DFT results

DD-PBE0 on HSE06 geometries gives Y on the Hf site (YHf) in monoclinic hafnium oxide in P2₁/c (q = +1, S = 1, approximate C1 symmetry) (remark: a lower, rearranged state exists) a spin population summed over all Hf atoms of -0.07 electrons, a spin population summed over all O atoms of 2.07 electrons and a spin population summed over all Y atoms of 0.00 electrons.